First-principles data

formula & space group & case & method & remark & result \\
\hline
4H-SiC & P63mc & Ir on C's site, 4H polytype, quasi-cubic (k) C site, charge +1, no free-carrier scattering, 1e20 defects/cm³ & HSE06 (partly with r²SCAN force constants) + T-matrix and Boltzmann transport & the same calculation in r2SCAN missed its lab check on dopants that give free carriers; the defect's scattering is probably a little low; from a small supercell, whose images affect the defect strongly & average phonon-defect scattering rate at 2 THz 300 ns⁻¹; average phonon-defect scattering rate at 3 THz 510 ns⁻¹; average phonon-defect scattering rate at 4 THz 38 ns⁻¹; average phonon-defect scattering rate at 6 THz 36 ns⁻¹; average phonon-defect scattering rate at 8 THz 99 ns⁻¹; average phonon-defect scattering rate at 12 THz 120 ns⁻¹ \\
AlN (aluminium nitride) & - & $\mathrm{Pt_{Al}}$, charge -3, Pt relaxed off the site, no free-carrier scattering, 1e20 defects/cm³ & HSE06 (partly with r²SCAN force constants) + T-matrix and Boltzmann transport & the same calculation in r2SCAN missed its lab check on dopants that give free carriers; the defect's scattering is probably a little low & average phonon-defect scattering rate at 2 THz 480 ns⁻¹; average phonon-defect scattering rate at 3 THz 290 ns⁻¹; average phonon-defect scattering rate at 4 THz 58 ns⁻¹; average phonon-defect scattering rate at 6 THz 170 ns⁻¹; average phonon-defect scattering rate at 8 THz 210 ns⁻¹; average phonon-defect scattering rate at 12 THz 190 ns⁻¹ \\
InP (indium monophosphide) & - & $\mathrm{Pb_{In}}$, charge +1, no free-carrier scattering, 1e20 defects/cm³ & r²SCAN + T-matrix and Boltzmann transport & this method missed its lab check on dopants that give free carriers; the defect's scattering is probably a little low & average phonon-defect scattering rate at 0.5 THz 0.038 ns⁻¹; average phonon-defect scattering rate at 1 THz 1.1 ns⁻¹; average phonon-defect scattering rate at 1.5 THz 28 ns⁻¹; average phonon-defect scattering rate at 2 THz 36 ns⁻¹; average phonon-defect scattering rate at 3 THz 15 ns⁻¹ \\
beta-trisilicon tetranitride & P6$_3$/m & $\mathrm{C_{Si}}$, neutral, 1e20 defects/cm³ & PBEsol (partly with r²SCAN force constants) + T-matrix and Boltzmann transport & the same calculation in r2SCAN missed its lab check; this method makes the pure crystal's conductivity far too high & average phonon-defect scattering rate at 2 THz 0.21 ns⁻¹; average phonon-defect scattering rate at 3 THz 1.6 ns⁻¹; average phonon-defect scattering rate at 4 THz 2.9 ns⁻¹; average phonon-defect scattering rate at 6 THz 16 ns⁻¹; average phonon-defect scattering rate at 8 THz 54 ns⁻¹; average phonon-defect scattering rate at 12 THz 85 ns⁻¹ \\